Calculated properties

[r2SCAN on HSE06 geometries] IGZO (InGaZnO4) [P2/m, #10], Li_Zn-N_O pair, Ga and Zn ordered in rows, charge +1, spin 1/2, on the O site with 2 Ga and 2 Zn at a mean 2.03 Å, about C1 symmetry, nucleus: O with 2 Ga at 1.89 to 1.90 Å, 1 Li at 2.00 Å and 1 Zn at 2.21 Å, 3.35 Å from the atom with the most spin (remark: this charge is never the stable one; in a test radical the isotropic part was over 25% off the all-electron value): a_iso(¹⁷O) = -8.72 MHz, uniaxial hyperfine constant b of the oxygen-17 nucleus (A∥ = a + 2b) = -3.57 MHz
[rev-vdW-DF2] H2Se adsorbed on bare Ru(0001), coverage 0.99 per nm², intact (remark: at best metastable, as a reacted form is lower in r2SCAN+rVV10): shortest Se-Ru bond length between adsorbate and surface = 2.51 Å
[rev-vdW-DF2 with HSE06 band edges] 2H-MoTe2 [P63/mmc], interstitial B, with the pure elements as reservoirs (remark: a lower state may be missing; not checked against measurements): formation energy with the Fermi level at midgap = 1.21 eV, equilibrium charge state for a mid-gap Fermi level = 1 e
[r2SCAN+rVV10] a-Si3N4 surface bearing 4.3 NH2 groups and 4.3 NH groups per nm², reaction N-H* + Ru(tmm)(CO)3 → N-Ru(CO)3(tmm·H)* (Ru(tmm)(CO)3 = tricarbonyl(trimethylenemethane)ruthenium) at a full inhibitor layer of butyltrihydroxysilane (bound by Si(nBu)(OH)3 + NH2* → SiC4H11O3* + NH3; 3.4 per nm²), less one molecule per cell,, simulation cell cross-section 1.16 nm² (remark: one patch of a glass that a learned potential made; the reference layer relaxed to a lower form; the slab has a lower form): reacting H···C separation at the transition state = 1.33 Å, reacting Ru···N separation at the transition state = 2.29 Å, reacting N···H separation at the transition state = 1.35 Å, reacting Ru···C separation at the transition state = 3.26 Å
[HSE06 (relaxed in HSE06)] substitutional N at the O site in a-InGaZnO with In:Ga:Zn = 2:1:1, former O site (originally 2 × Ga at 1.86/1.88 Å, 1 × Zn at 2.10 Å, 1 × In at 2.14 Å) (remark: a learned potential made the glass; not checked against measurements, and a related check on crystals missed; one site in one model): reaction energy Er for occupying the vacant O site from ½N2 (charge state going from 0 to -1, electron chemical potential at the CBM, negative if downhill) = -0.52 eV, reaction energy Er for occupying the vacant O site from ½N2 (charge state going from +2 to -1, electron chemical potential at the CBM, negative if downhill) = -0.77 eV
[r2SCAN on r2SCAN+rVV10 geometries] freestanding (100)-oriented monoclinic ZrO2 (P21/c) thin film with a thickness of 6 cation layers, each surface carrying 1 added HF per 28 Å² (remark: not checked against measurements): surface energy (mean of both faces, relative to the crystal and free HF at 0 K) = 0.43 J/m2, E − E_ref (ref.: bulk monoclinic P21/c with isolated HF at 0 K) = 123.0 meV per cation, energy of adsorption on the initially bare film, per HF (negative when energetically favoured) = -2.254 eV
[G0W0@r2SCAN + r2SCAN relaxation energies] gallium arsenide (GaAs), Ru_i (remark: a lower state may be missing; spin-orbit coupling matters here, and is left out; less sure for a partly filled d or f shell; a charge may not be stable; not converged with the cell's size; not checked against measurements): (2+/+) double donor level above the valence band = 0.40 eV
[r2SCAN meta-GGA] Al3Zr [Pm-3m], interstitial Al, in an open site, not as a dumbbell, lowest such form found: ΔV_rel, 108-site supercell = 21.3 Å^3